Computed values

We ran r²SCAN+U shifted to the HSE06 gap on Rb2KNi2F7 [I4/mmm] and found that its refractive index at 589 nm (across c) is 1.52 and its refractive index at 589 nm (along c) is 1.51.
When strontium hexagallate magnetoplumbite is calculated with r²SCAN shifted to the HSE06 gap, the refractive index at 589 nm (across c) is 1.92 and the refractive index at 589 nm (along c) is 1.91.
We ran r²SCAN+rVV10 shifted to the HSE06 gap on CmPoCl [Pnma] and found that its refractive index at 589 nm (along a) is 3.88, its refractive index at 589 nm (along b) is 3.97 and its refractive index at 589 nm (along c) is 3.68.
When Br4PbV [C2/m] is calculated with r²SCAN+U+rVV10 shifted to the HSE06 gap, the refractive index at 589 nm (at 23° from a) is 2.10, the refractive index at 589 nm (along b) is 2.18 and the refractive index at 589 nm (at 11° from c) is 2.27.
We ran r²SCAN+rVV10 shifted to the HSE06 gap on LiNpSbS4 [Imma] and found that its refractive index at 589 nm (along a) is 2.91, its refractive index at 589 nm (along b) is 2.92 and its refractive index at 589 nm (along c) is 2.93.
When Ag2BaHfSe4 [I222] is calculated with r²SCAN+rVV10 shifted to the HSE06 gap, the refractive index at 589 nm (along a) is 2.88, the refractive index at 589 nm (along b) is 3.00 and the refractive index at 589 nm (along c) is 2.90.
When C20H22F4O6S2 [C2] is calculated with r²SCAN+rVV10 shifted to the HSE06 gap, the refractive index at 589 nm (at 10° from c) is 1.59, the refractive index at 589 nm (along b) is 1.70 and the refractive index at 589 nm (at 17° from a) is 1.78.
When MnSb4O6Cl2 [P212121] is calculated with r²SCAN+U shifted to the HSE06 gap, the refractive index at 589 nm (along a) is 2.22, the refractive index at 589 nm (along b) is 2.15 and the refractive index at 589 nm (along c) is 2.16.
We ran r²SCAN shifted to the HSE06 gap on O5SeSr2 [I4mm] and found that its refractive index at 589 nm (across c) is 1.83 and its refractive index at 589 nm (along c) is 1.75.
When La3O6Ti [Cmc2_1] is calculated with r²SCAN+U shifted to the HSE06 gap, the refractive index at 589 nm (along a) is 2.10, the refractive index at 589 nm (along b) is 2.15 and the refractive index at 589 nm (along c) is 2.03.
When Cs4Fe2O5 [C2/c] is calculated with r²SCAN+U shifted to the HSE06 gap, the refractive index at 589 nm (at 34° from a) is 1.80, the refractive index at 589 nm (along b) is 1.91 and the refractive index at 589 nm (at 52° from c) is 1.92.
When BaF4MoO [Pbcm] is calculated with r²SCAN+U shifted to the HSE06 gap, the refractive index at 589 nm (along a) is 1.69, the refractive index at 589 nm (along b) is 2.34 and the refractive index at 589 nm (along c) is 1.93.
When VO(S2O7)(SO4) [P-1] is calculated with r²SCAN+rVV10 shifted to the HSE06 gap, the refractive index at 589 nm (at 23° from b) is 1.41, the refractive index at 589 nm (at 29° from c) is 1.96 and the refractive index at 589 nm (at 9° from a) is 2.06.
When NaO13Ti8 [P1] is calculated with r²SCAN+U shifted to the HSE06 gap, the refractive index at 589 nm (at 37° from a) is 2.65, the refractive index at 589 nm (at 52° from b) is 2.69 and the refractive index at 589 nm (nearly perpendicular to the ab plane) is 3.48.
We ran r²SCAN+U shifted to the HSE06 gap on La2MgO6V [R-3] and found that its refractive index at 589 nm (across c) is 2.24 and its refractive index at 589 nm (along c) is 2.23.
We ran r²SCAN shifted to the HSE06 gap on CdMo3O12Th [P6_3/m] and found that its refractive index at 589 nm (across c) is 2.04 and its refractive index at 589 nm (along c) is 2.07.
When MgO8S2Tl [R-3] is calculated with r²SCAN shifted to the HSE06 gap, the refractive index at 589 nm (across c) is 0.48 and the refractive index at 589 nm (along c) is 1.21.
When potassium tetracyanocuprate(I) [R3c] is calculated with r²SCAN shifted to the HSE06 gap, the refractive index at 589 nm (across c) is 1.66 and the refractive index at 589 nm (along c) is 1.64. Experiment gives it a refractive index of 1.5215 (at 589 nm, in the basal plane) and a refractive index of 1.519 (at 589 nm, along c).
When C20H24N2 [P-1] is calculated with r²SCAN+rVV10 shifted to the HSE06 gap, the refractive index at 589 nm (at 15° from a) is 1.59, the refractive index at 589 nm (at 21° from c) is 1.80 and the refractive index at 589 nm (at 51° from b) is 1.94.
We ran r²SCAN+rVV10 shifted to the HSE06 gap on Cs4HfS4 [I-42m] and found that its refractive index at 589 nm (across c) is 1.97 and its refractive index at 589 nm (along c) is 1.98.
When MgThSe3 [Cmcm] is calculated with r²SCAN shifted to the HSE06 gap, the refractive index at 589 nm (along a) is 3.11, the refractive index at 589 nm (along b) is 2.92 and the refractive index at 589 nm (along c) is 3.07.
When BaCCl2N2Yb [Cm] is calculated with r²SCAN shifted to the HSE06 gap with spin–orbit coupling, the refractive index at 589 nm (along b) is 1.96, the refractive index at 589 nm (at 33° from c) is 1.98 and the refractive index at 589 nm (at 25° from a) is 2.16.
When Na3USn2S6 [C2/m] is calculated with r²SCAN shifted to the HSE06 gap, the refractive index at 589 nm (perpendicular to the ab plane) is 2.59, the refractive index at 589 nm (at 42° from a) is 3.26 and the refractive index at 589 nm (at 42° from b) is 3.34.
We ran r²SCAN shifted to the HSE06 gap on CeNaO5P [C2/c] and found that its refractive index at 589 nm (nearly perpendicular to the bc plane) is 1.73, its refractive index at 589 nm (along b) is 1.76 and its refractive index at 589 nm (at 6° from c) is 1.94.
We ran r²SCAN+rVV10 shifted to the HSE06 gap on Mg2Te3 [C2/c] and found that its refractive index at 589 nm (at 25° from c) is 2.93, its refractive index at 589 nm (at 38° from a) is 4.52 and its refractive index at 589 nm (along b) is 4.98.
We ran r²SCAN shifted to the HSE06 gap on La6O12Rh [R-3] and found that its refractive index at 589 nm (across c) is 3.09 and its refractive index at 589 nm (along c) is 2.43.
We ran r²SCAN+rVV10 shifted to the HSE06 gap on C10H17Cl5ORuS2 [P-1] and found that its refractive index at 589 nm (at 36° from b) is 1.79, its refractive index at 589 nm (at 38° from c) is 1.83 and its refractive index at 589 nm (at 26° from a) is 1.86.
When Li2PuRb2Se4 [C2/m] is calculated with r²SCAN+rVV10 shifted to the HSE06 gap, the refractive index at 589 nm (at 20° from c) is 2.42, the refractive index at 589 nm (at 39° from a) is 2.60 and the refractive index at 589 nm (along b) is 2.73.
We ran r²SCAN shifted to the HSE06 gap on PuS3Sc [Pnma] and found that its refractive index at 589 nm (along a) is 2.87, its refractive index at 589 nm (along b) is 2.85 and its refractive index at 589 nm (along c) is 2.86.
When C10H10F3NO7 [P-1] is calculated with r²SCAN+rVV10 shifted to the HSE06 gap, the refractive index at 589 nm (at 29° from b) is 1.55, the refractive index at 589 nm (at 7° from c) is 1.60 and the refractive index at 589 nm (at 18° from a) is 1.65.
When CoLi3Ni2O6 [C2/m] is calculated with r²SCAN+U shifted to the HSE06 gap, the refractive index at 589 nm (along a) is 2.40, the refractive index at 589 nm (perpendicular to the ab plane) is 2.75 and the refractive index at 589 nm (along b) is 2.97.
When Ag2SnSe3 [Cmc21] is calculated with r²SCAN+rVV10 shifted to the HSE06 gap, the refractive index at 589 nm (along a) is 3.11, the refractive index at 589 nm (along b) is 2.84 and the refractive index at 589 nm (along c) is 2.10.